{"compound": "trigonal ordered HfSe1.5Te0.5", "space_group": "No. 156", "system": "neutral vacant selenium site (site 4 of 6), 36-atom supercell", "method": "rMS-RPBEl", "density of states within about 0.4 eV of the Fermi level [states/eV per atom]": 0.320}
{"compound": "orthorhombic ordered In0.75Al0.25Sb", "space_group": "No. 38", "system": "neutral aluminum-on-indium antisite (site 2 of 2), 32-atom supercell", "method": "DFT-r2SCAN", "mean outward shift of the defect site's first shell of neighbours [Å]": -0.122, "largest shift of a host atom [Å]": 0.129}
{"compound": "rhombohedral PdNi3", "space_group": "No. 166", "method": "DFT-PBEsol", "density of states within about 0.2 eV of the Fermi level [states/eV per atom]": 1.620, "mean Fermi velocity [10⁵ m/s]": 2.542, "spin polarisation near the Fermi level [%]": -76.09, "largest spin moment on one atom [μB]": 0.711}
{"compound": "monoclinic Sr2BaCd3Pb2Te8", "space_group": "No. 12", "method": "DFT-r2SCAN", "energy of formation [eV per atom]": -0.98}
{"compound": "orthorhombic Fe3Ni2Pd3", "space_group": "No. 65", "method": "RPA@PBEsol", "remark": "doubtful: it includes the strain energy of another functional's geometry", "energy of mixing from Fe3Pd5 and Fe3Ni5 in the Cmmm structure [meV/atom]": 23.02}
{"compound": "(001) orthorhombic Sc2SbSe surface", "space_group": "No. 62", "system": "13.4-Å-thick slab", "method": "DFT-r2SCAN", "mean distance to the nearest neighbour [Å]": 2.656, "distance between the film's outermost nuclei [Å]": 12.45, "shortest distance between two atoms [Å]": 2.465}
{"compound": "Hf2TaNbC4", "space_group": "I4/mmm", "system": "Cl substituting for C (next to 4 Hf, 1 Nb and 1 Ta), 1 in 16", "method": "DFT-HSE06", "density of states within about 0.4 eV of the Fermi level [states/eV per atom]": 0.228}
{"compound": "monoclinic strontium iron niobate", "space_group": "No. 14", "system": "neutral vacant strontium site, 40 atoms per supercell, pure elements as reference", "method": "DFT-PBEsol", "remark": "not the ground state", "defect formation energy [eV]": 6.39}
{"compound": "triclinic Te4O6ClF3", "space_group": "No. 1", "method": "SevenNet-0+D3(BJ) (machine-learned potential)", "energy of formation [eV per atom]": -1.37}
{"compound": "(010) orthorhombic ordered Cd0.75Hg0.25S surface", "space_group": "No. 31", "system": "14.3-Å-thick slab", "method": "HSEsol", "calculated band gap [eV]": 1.90}
{"compound": "(100) tetragonal LuPb2 surface", "space_group": "No. 139", "system": "11.5-Å-thick slab", "method": "DFT-PBEsol", "work function [eV]": 3.55}
{"compound": "trigonal Zr3W3Al2C4", "space_group": "No. 164", "system": "neutral carbon-on-aluminum antisite, 48-atom supercell", "method": "r2SCAN+rVV10", "density of states within about 0.4 eV of the Fermi level [states/eV per atom]": 0.372}
{"compound": "Rb4IrO4", "space_group": "C2/m", "system": "neutral O vacancy, 36-atom cell", "method": "DFT-r2SCAN", "calculated widest gap near the Fermi level [eV]": 0.464, "calculated gap between filled and empty levels [eV]": 0.000}
{"compound": "RbAg3Se2", "space_group": "C2/m", "method": "PET-OMat-S (machine-learned potential)", "energy of formation [eV per atom]": -0.43}
{"compound": "(11-20) AlB2-type BaGa2 surface", "system": "4.4-Å-thick slab", "method": "vdW-DF-cx", "remark": "doubtful", "density of states within about 0.2 eV of the Fermi level [states/eV per atom]": 0.473}
{"compound": "infinite-layer barium cuprate", "system": "neutral vacant copper site, 32-atom supercell", "method": "DFT-PBEsol", "density of states within about 0.4 eV of the Fermi level [states/eV per atom]": 0.601}
{"compound": "triclinic Pt5Cu4", "space_group": "No. 1", "method": "BEEF-vdW", "density of states within about 0.4 eV of the Fermi level [states/eV per atom]": 0.798}
{"compound": "Ge5S2Se2Te", "space_group": "R3m", "system": "(11-20) surface, 3.9 Å film", "method": "DFT-HSE06", "calculated band gap [eV]": 1.57}
{"compound": "Au7Sb3", "space_group": "P-1", "method": "DFT-HSE06", "density of states within about 0.4 eV of the Fermi level [states/eV per atom]": 0.305}
{"compound": "triclinic Hf2Zr2SO5", "space_group": "No. 1", "method": "MACE-MPA-0 (machine-learned potential)", "shear modulus (Hill average) [GPa]": 51.52, "Young's modulus (Hill average) [GPa]": 135.6, "highest zone-centre vibration of the computed cell [cm⁻¹]": 465.5, "Poisson's ratio (Hill average)": 0.316, "longitudinal speed of sound in a polycrystal [km/s]": 5.056, "transverse speed of sound in a polycrystal [km/s]": 2.622}
{"compound": "rhombohedral Ca4Ag3Bi", "space_group": "No. 166", "system": "neutral bismuth-on-calcium antisite (next to 5 Ag, 3 Bi and 6 Ca), 32-atom supercell", "method": "DFT-PBEsol", "mean outward shift of the defect site's first shell of neighbours [Å]": -0.020, "largest shift of a host atom [Å]": 0.310}
{"compound": "TaMoSi2C4", "space_group": "P3m1", "system": "W substituting for Mo, 1 in 4", "method": "HSEsol", "density of states within about 0.4 eV of the Fermi level [states/eV per atom]": 0.249}
{"compound": "hexagonal Ti2Si", "space_group": "No. 189", "method": "WC", "remark": "doubtful: it includes the strain energy of another functional's geometry", "energy of formation [eV per atom]": -0.72}
{"compound": "Y5Ge3", "space_group": "P63/mcm", "system": "Sc substituting for Ge, 8.33% Sc", "method": "DFT-r2SCAN", "density of states within about 0.4 eV of the Fermi level [states/eV per atom]": 0.704}
{"compound": "trigonal Sc3SnCN", "space_group": "No. 164", "method": "DFT-r2SCAN", "remark": "doubtful", "density of states within about 0.4 eV of the Fermi level [states/eV per atom]": 0.346}
{"compound": "Ba6Zn6Ge3Sn2Si", "space_group": "P-62m", "method": "DFT-r2SCAN", "density [g/cm³]": 5.431, "mean distance to the nearest neighbour [Å]": 2.882, "lattice constant a [Å]": 7.796, "lattice constant c [Å]": 9.875, "mean distance from Sn to its 3 nearest neighbours [Å]": 2.682, "mean distance from Si to its 3 nearest neighbours [Å]": 2.439}
{"compound": "trigonal ordered Sn0.25Si0.25Ge0.5", "space_group": "No. 156", "system": "bismuth on the tin site (next to 4 Ge), Bi doping level: 25%", "method": "DFT-PBEsol", "density of states within about 0.4 eV of the Fermi level [states/eV per atom]": 0.226}
{"compound": "rhombohedral In6GaPAs6", "space_group": "No. 160", "system": "neutral gallium-on-arsenic antisite (site 1 of 6), 42-atom supercell", "method": "AM05", "remark": "doubtful", "net spin moment of the cell [μB]": 0.272, "largest spin moment on one atom [μB]": 0.044}
{"compound": "AlB2-type vanadium diboride", "space_group": "No. 191", "method": "r2SCAN+D3(BJ)-ATM", "density of states within about 0.2 eV of the Fermi level [states/eV per atom]": 0.379, "mean Fermi velocity [10⁵ m/s]": 5.148}
{"compound": "LaRh2P2", "space_group": "Cmme", "system": "Hf substituting for La, 1 in 6", "method": "r2SCAN+SOC", "substitution energy [eV]": 2.10}
{"compound": "Co2PtPd", "space_group": "P4/mmm", "system": "Li substituting for Pd, 25% Li", "method": "DFT-r2SCAN", "density of states within about 0.4 eV of the Fermi level [states/eV per atom]": 0.842, "spin polarisation near the Fermi level [%]": -67.04, "net spin moment of the cell [μB]": 18.3, "largest spin moment on one atom [μB]": 2.118}
{"compound": "Pd4CuIn", "space_group": "C2/m", "system": "Li substituting for Pd (next to 2 Cu, 3 In and 7 Pd), 1 in 24", "method": "DFT-HSE06", "density of states within about 0.4 eV of the Fermi level [states/eV per atom]": 0.269}